compound & case & functional & remark & vertical emission energy for radiative capture of an electron by the defect in charge state -1 [eV] & vertical excitation energy from the defect level to the CBM, initial charge state -2 [eV] & vertical optical emission energy, defect to valence band, charge -2 before capture [eV] & vertical absorption energy for exciting a valence band electron to the defect at charge -1 [eV] \\
\hline
GaN (gallium nitride) & cadmium-vacancy pair (Cd_Ga–Vac_Ga), spin-polarized, total moment 3 μB at charge state -1 and 2 μB at charge state -2 & HSE06 & the spin is unsure; the pair isn't bound at some charges; such energies were too low in their lab check & 0.96 & 1.99 & 1.22 & 2.25 \\